Computed values

According to LAK on r2SCAN geometries, bulk AlAs (F-43m) in which 1.56% of the aluminum sites are occupied by cadmium (impurity density 3.4×10²⁰ cm⁻³) (neutral dopants on a regular lattice, r2SCAN cell of the dopant-free crystal, SOC off) (remark: not checked against measurements; its carriers are neither clearly free nor bound) has a band velocity relative to the undoped band's (corrected for the array's band folding, valence band, at the level that one hole per dopant would reach) of 0.79, a spectral weight kept by the unfolded band (valence band, at the level that one hole per dopant would reach) of 58 %, a share of the band on Cd (valence band, at the level that one hole per dopant would reach) of 7.0 % and a share of the band on the replaced atom before doping (valence band, at the level that one hole per dopant would reach) of 0.3 %.

According to LAK on r2SCAN geometries, InGaZnO4 (R3m) with Hf on 4% of the In sites (4.9×10²⁰ cm⁻³) (crystal with Ga and Zn in separate layers, periodic array of neutral dopants, at the undoped r2SCAN lattice, site symmetry 3m, no spin-orbit coupling) (remark: not checked against measurements; another form is close in energy, and other methods may prefer it) has a band velocity relative to the undoped band's (corrected for the array's band folding, at the Fermi surface) of 0.99, a spectral weight kept by the unfolded band (at the Fermi surface) of 99 %, a share of the band on Hf (at the Fermi surface) of 0.4 % and a share of the band on the replaced atom before doping (at the Fermi surface) of 1.1 %.

According to HSE06 on r2SCAN geometries, InAlP2:Zn (P-4m2, 12.5% of In sites, [Zn] = 1.4×10²¹ cm⁻³) (long-range-ordered alloy, regularly spaced neutral dopants, constrained to the pristine r2SCAN cell, no SO coupling) (remark: not checked against measurements) has a band velocity relative to the undoped band's (corrected for the array's band folding, at the Fermi surface) of 1.02, a spectral weight kept by the unfolded band (at the Fermi surface) of 91 %, a share of the band on Zn (at the Fermi surface) of 4.1 % and a share of the band on the replaced atom before doping (at the Fermi surface) of 2.2 %.

At the LAK on r2SCAN geometries level, 4H-SiC (P63mc) with Cd on 6.25% of the Si sites (3.0×10²¹ cm⁻³) (periodic array of neutral dopants, site beside 4 C (hexagonal), at the undoped r2SCAN lattice, site symmetry 3m, no spin-orbit coupling) (remark: not checked against measurements; another form is close in energy, and other methods may prefer it) shows a band velocity relative to the undoped band's (corrected for the array's band folding, valence band, at the level that one hole per dopant would reach) of 0.75, a spectral weight kept by the unfolded band (valence band, at the level that one hole per dopant would reach) of 60 %, a share of the band on Cd (valence band, at the level that one hole per dopant would reach) of 1.0 % and a share of the band on the replaced atom before doping (valence band, at the level that one hole per dopant would reach) of 1.8 %.

At the r2SCAN level, silicon (space group Fd-3m) substitutionally doped with lead to 3.9×10²⁰ atoms/cm³ (0.781 atomic percent) (neutral dopants on a regular lattice, r2SCAN cell of the dopant-free crystal, SOC off) (remark: not checked against measurements) shows a band velocity relative to the undoped band's (corrected for the array's band folding, conduction band, at the level that one electron per dopant would reach) of 1, a spectral weight kept by the unfolded band (conduction band, at the level that one electron per dopant would reach) of 98 %, a share of the band on Pb (conduction band, at the level that one electron per dopant would reach) of 1.2 % and a share of the band on the replaced atom before doping (conduction band, at the level that one electron per dopant would reach) of 0.8 %.

According to LAK on r2SCAN geometries, bulk SiGe (F-43m) in which 1.56% of the silicon sites are occupied by oxygen (impurity density 3.7×10²⁰ cm⁻³) (ordered alloy, periodic dopants (q = 0, site sym. 3m), undoped r2SCAN cell, w/o SOC) (remark: not checked against measurements; another form is close in energy, and other methods may prefer it) has a band velocity relative to the undoped band's (corrected for the array's band folding, conduction band, at the level that one electron per dopant would reach) of 0.92, a spectral weight kept by the unfolded band (conduction band, at the level that one electron per dopant would reach) of 86 %, a share of the band on O (conduction band, at the level that one electron per dopant would reach) of 1.0 % and a share of the band on the replaced atom before doping (conduction band, at the level that one electron per dopant would reach) of 0.7 %.

At the TASK on r2SCAN geometries level, bulk CdTe (F-43m) in which 1.56% of the tellurium sites are occupied by antimony (impurity density 2.3×10²⁰ cm⁻³) (neutral dopants in a periodic supercell, lattice constants fixed at the undoped r2SCAN+rVV10 values, without SOC) (remark: not checked against measurements; its carriers are neither clearly free nor bound) shows a band velocity relative to the undoped band's (corrected for the array's band folding, valence band, at the level that one hole per dopant would reach) of 0.80, a spectral weight kept by the unfolded band (valence band, at the level that one hole per dopant would reach) of 56 %, a share of the band on Sb (valence band, at the level that one hole per dopant would reach) of 19 % and a share of the band on the replaced atom before doping (valence band, at the level that one hole per dopant would reach) of 1.3 %.

At the TASK on r2SCAN geometries level, In2O3 (Ia-3) with Te on 3.12% of the In sites (9.5×10²⁰ cm⁻³) (periodic array of neutral dopants, site beside 6 O, at the undoped r2SCAN lattice, site symmetry 3, no spin-orbit coupling) (remark: not checked against measurements; another form is close in energy, and other methods may prefer it) shows a band velocity relative to the undoped band's (corrected for the array's band folding, at the Fermi surface) of 0.92, a spectral weight kept by the unfolded band (at the Fermi surface) of 87 %, a share of the band on Te (at the Fermi surface) of 2.7 % and a share of the band on the replaced atom before doping (at the Fermi surface) of 1.7 %.

According to r2SCAN, GaAlAs2 (P-4m2) with Be on 12.5% of the Al sites (1.4×10²¹ cm⁻³) (ordered alloy, periodic array of neutral dopants, at the undoped r2SCAN lattice, no spin-orbit coupling) (remark: not checked against measurements) has a band velocity relative to the undoped band's (corrected for the array's band folding, at the Fermi surface) of 1.01, a spectral weight kept by the unfolded band (at the Fermi surface) of 96 %, a share of the band on Be (at the Fermi surface) of 1.9 % and a share of the band on the replaced atom before doping (at the Fermi surface) of 1.1 %.

At the HSE06 on r2SCAN geometries level, cubic BN (F-43m) with a 1.56% Sn fraction on the B sublattice (1.3×10²¹ cm⁻³) (neutral dopants on a regular lattice, r2SCAN cell of the dopant-free crystal, SOC off) (remark: not checked against measurements) shows a band velocity relative to the undoped band's (corrected for the array's band folding, at the Fermi surface) of 0.97, a spectral weight kept by the unfolded band (at the Fermi surface) of 96 %, a share of the band on Sn (at the Fermi surface) of 7.7 % and a share of the band on the replaced atom before doping (at the Fermi surface) of 0.9 %.

At the r2SCAN level, In2O3 in the Ia-3 structure with 1.56% substitution of In by Zr (4.8×10²⁰ cm⁻³) (neutral dopant in a periodic supercell, site coordinated by 6 O, undoped r2SCAN lattice parameters, site symmetry 2, without SOC) (remark: not checked against measurements; another form is close in energy, and other methods may prefer it) shows a band velocity relative to the undoped band's (corrected for the array's band folding, at the Fermi surface) of 0.98, a spectral weight kept by the unfolded band (at the Fermi surface) of 99 %, a share of the band on Zr (at the Fermi surface) of 0.3 % and a share of the band on the replaced atom before doping (at the Fermi surface) of 0.9 %.

According to LAK on r2SCAN geometries, GaN (P63mc) with Sb on 2.78% of the N sites (1.2×10²¹ cm⁻³) (periodic array of neutral dopants, at the undoped r2SCAN lattice, no spin-orbit coupling) (remark: not checked against measurements) has a band velocity relative to the undoped band's (corrected for the array's band folding, conduction band, at the level that one electron per dopant would reach) of 0.98, a spectral weight kept by the unfolded band (conduction band, at the level that one electron per dopant would reach) of 89 %, a share of the band on Sb (conduction band, at the level that one electron per dopant would reach) of 1.0 % and a share of the band on the replaced atom before doping (conduction band, at the level that one electron per dopant would reach) of 1.7 %.

According to TASK on r2SCAN geometries, InAs (F-43m) with 6.25% of the In atoms replaced by Ca (1.1×10²¹ cm⁻³) (neutral dopants in a periodic supercell, lattice constants fixed at the undoped r2SCAN+rVV10 values, without SOC) (remark: not checked against measurements) has a band velocity relative to the undoped band's (corrected for the array's band folding, at the Fermi surface) of 0.75, a spectral weight kept by the unfolded band (at the Fermi surface) of 82 %, a share of the band on Ca (at the Fermi surface) of 3.4 % and a share of the band on the replaced atom before doping (at the Fermi surface) of 1.6 %.

According to TASK on r2SCAN geometries, AlP (F-43m) with C on 1.56% of the Al sites (3.8×10²⁰ cm⁻³) (periodic array of neutral dopants, at the undoped r2SCAN lattice, no spin-orbit coupling) (remark: not checked against measurements) has a band velocity relative to the undoped band's (corrected for the array's band folding, conduction band, at the level that one electron per dopant would reach) of 0.89, a spectral weight kept by the unfolded band (conduction band, at the level that one electron per dopant would reach) of 83 %, a share of the band on C (conduction band, at the level that one electron per dopant would reach) of 5.7 % and a share of the band on the replaced atom before doping (conduction band, at the level that one electron per dopant would reach) of 0.8 %.

According to HSE06 on r2SCAN geometries, bulk CdTe (F-43m) in which 6.25% of the cadmium sites are occupied by sodium (impurity density 9.0×10²⁰ cm⁻³) (neutral dopants in a periodic supercell, lattice constants fixed at the undoped r2SCAN+rVV10 values, without SOC) (remark: not checked against measurements) has a band velocity relative to the undoped band's (corrected for the array's band folding, at the Fermi surface) of 0.91, a spectral weight kept by the unfolded band (at the Fermi surface) of 90 %, a share of the band on Na (at the Fermi surface) of 0.2 % and a share of the band on the replaced atom before doping (at the Fermi surface) of 1.0 %.